Simulation summary

crystal & space group & theory & density of states within about 0.4 eV of the Fermi energy [states/eV per atom] \\
\hline
Ba4SrAu5 & P4/mmm & LDA & 0.717 \\